Computed values

| Crystal | Case | Method | Remark | Result |
|---|---|---|---|---|
| reaction Pt(CH3)2(Cp)* → Pt(CH3)(Cp)* + CH3* on Si-terminated PtSi(011) (axes b < a < c) | - | harmonic transition-state theory on optB88-vdW//rev-vdW-DF2 | the same calculation in rev-vdW-DF2 missed its lab check on barriers | log10 of the forward rate constant in s⁻¹ (200 °C) 7.4; log10 of the forward rate constant in s⁻¹ (300 °C) 8.3; log10 of the forward rate constant in s⁻¹ (400 °C) 8.9 |
| reaction Hf(N(CH3)2)3(Cp)* → Hf(N(CH3)2)3* + (Cp)* on Si-terminated HfSi(210) (axes b < c < a) | - | harmonic transition-state theory on RPBE//rev-vdW-DF2 | DFT didn't follow the whole path; the reactant is unbound in this method, so this means little | log10 of the forward rate constant in s⁻¹ (200 °C) 6.4; log10 of the forward rate constant in s⁻¹ (300 °C) 7.5; log10 of the forward rate constant in s⁻¹ (400 °C) 8.3 |
| RhF6* → RhF5* + F* on Rh(111) precovered with 11.9 Al/nm² | 1.01 nm² surface supercell | harmonic transition-state theory on r2SCAN+rVV10//rev-vdW-DF2 | the same calculation in rev-vdW-DF2 missed its lab check on clean surfaces' barriers; it may split as it lands; the search may have missed a lower arrangement of the layer; the slab's lower magnetic state isn't used; may be too fast, as any rise to the separated fragments isn't counted; further bonds break past the saddle | log10 of the forward rate constant in s⁻¹ (200 °C) 11.6; log10 of the forward rate constant in s⁻¹ (300 °C) 11.7; log10 of the forward rate constant in s⁻¹ (400 °C) 11.8 |
| decomposition CH3C(CH)CH2* → CH3CCH2* + CH* on CuAl(001) in its η2 phase (Al/Cu-terminated, axes b < c < a) | - | harmonic transition-state theory on optB88-vdW//rev-vdW-DF2 | the same calculation in rev-vdW-DF2 missed its lab check on barriers | log10 of the forward rate constant in s⁻¹ (200 °C) -11.6; log10 of the forward rate constant in s⁻¹ (300 °C) -7.3; log10 of the forward rate constant in s⁻¹ (400 °C) -4.4; log10 of the backward rate constant in s⁻¹ (300 °C, per site at unit coverages) -0.8 |
| reaction Ir(CH2CHCHCH2)(Cp)* → Ir(CH2CHCHCH2)* + (Cp)* on Ir(111) precovered with 1.9 (Cp) per nm² | 1.61 nm² surface supercell | harmonic transition-state theory on r2SCAN+rVV10//rev-vdW-DF2 | the same calculation in rev-vdW-DF2 missed its lab check on clean surfaces' barriers; the layer has a lower arrangement that the search missed; DFT didn't follow the whole path; may be too fast, as any rise to the separated fragments isn't counted | log10 of the forward rate constant in s⁻¹ (200 °C) 2.4; log10 of the forward rate constant in s⁻¹ (300 °C) 4.3; log10 of the forward rate constant in s⁻¹ (400 °C) 5.7 |
| fragmentation of adsorbed Ni(CH2CHCH2)2 into Ni(CH2CHCH2) and CH2CHCH2 adspecies on Al-terminated Ni2Al3(10-11) | - | harmonic transition-state theory on RPBE//rev-vdW-DF2 | - | log10 of the forward rate constant in s⁻¹ (200 °C) 10.6; log10 of the forward rate constant in s⁻¹ (300 °C) 11.0; log10 of the forward rate constant in s⁻¹ (400 °C) 11.2; log10 of the backward rate constant in s⁻¹ (300 °C, per site at unit coverages) 3.0; log10 of the reaction probability per collision from the gas (300 °C) 0.0 |
| dissociation of adsorbed SiH3N(CH3)2 into adsorbed SiH2N(CH3)2 and H on the Co-covered, Si-terminated CoSi2(111) surface (5.4 Co nm⁻²) | 1.12 nm² surface supercell | harmonic transition-state theory on optB88-vdW//rev-vdW-DF2 | the same calculation in rev-vdW-DF2 missed its lab check on clean surfaces' barriers; an adsorbed state may be short-lived; it may split as it lands; no saddle was found on the path; may be too fast, as any rise to the separated fragments isn't counted | log10 of the forward rate constant in s⁻¹ (200 °C) 13.0; log10 of the forward rate constant in s⁻¹ (300 °C) 13.1; log10 of the forward rate constant in s⁻¹ (400 °C) 13.1 |
| decomposition of surface-bound CH3OH to surface-bound CH3O and H on Ru(0001) with 5.9 coadsorbed CO per nm² | 1.02 nm² surface supercell | harmonic transition-state theory on r2SCAN+rVV10//rev-vdW-DF2 | the same calculation in rev-vdW-DF2 missed its lab check on clean surfaces' barriers | log10 of the forward rate constant in s⁻¹ (200 °C) 4.2; log10 of the forward rate constant in s⁻¹ (300 °C) 5.7; log10 of the forward rate constant in s⁻¹ (400 °C) 6.8; log10 of the backward rate constant in s⁻¹ (300 °C, per site at unit coverages) 0.2 |
| reaction Ni(CH2CHCH2)(Cp)* + H* → Ni(CH2CHCH2)* + CpH* on Si-terminated NiSi2(111) precovered with 5.2 H per nm² | 1.15 nm² surface supercell | harmonic transition-state theory on optB88-vdW//rev-vdW-DF2 | the same calculation in rev-vdW-DF2 missed its lab check on clean surfaces' barriers; the barrier may be too high, as the path starts above the reactants' lowest state; the barrier may be too low, as DFT didn't follow the whole path; a lower path may have been missed; DFT didn't follow the whole path; may be too fast, as any rise to the separated fragments isn't counted | log10 of the forward rate constant in s⁻¹ (200 °C, per site at unit coverages) 2.0; log10 of the forward rate constant in s⁻¹ (300 °C, per site at unit coverages) 4.0; log10 of the forward rate constant in s⁻¹ (400 °C, per site at unit coverages) 5.5 |
| AlH3Cl(a) → AlH2Cl(a) + H(a) on the Mo(110) facet | - | harmonic transition-state theory on r2SCAN+rVV10//rev-vdW-DF2 | the same calculation in rev-vdW-DF2 missed its lab check on barriers; a bond is so stretched that an adsorbate may be little more than its pieces; the path may not begin at the reactant's pose; no saddle was found on the path | log10 of the forward rate constant in s⁻¹ (200 °C) 11.8; log10 of the forward rate constant in s⁻¹ (300 °C) 12.0; log10 of the forward rate constant in s⁻¹ (400 °C) 12.1 |
| reaction cyclo[C(CH3)CH2CH2CHCH]* → MeCpH* + H* on Hf/N-terminated HfN(100) | MeCpH: 1-methylcyclopentadiene | harmonic transition-state theory on RPBE//rev-vdW-DF2 | - | log10 of the forward rate constant in s⁻¹ (200 °C) 1.9; log10 of the forward rate constant in s⁻¹ (300 °C) 4.0; log10 of the forward rate constant in s⁻¹ (400 °C) 5.4; log10 of the backward rate constant in s⁻¹ (300 °C, per site at unit coverages) 2.9 |
| CH2N* → HCN* + H* on Al-terminated θ-CuAl2(001) with 8.2 N/nm² preadsorbed | 1.46 nm² surface supercell | harmonic transition-state theory on optB88-vdW//rev-vdW-DF2 | the same calculation in rev-vdW-DF2 missed its lab check on clean surfaces' barriers; the surface itself rearranges; the layer rearranges into a higher form than its reference, and a lower one may exist; the layer has a lower arrangement that the search missed; the search may have missed a lower arrangement of the layer; may include a further rebuilding of the surface | log10 of the forward rate constant in s⁻¹ (200 °C) 2.3; log10 of the forward rate constant in s⁻¹ (300 °C) 4.2; log10 of the forward rate constant in s⁻¹ (400 °C) 5.5 |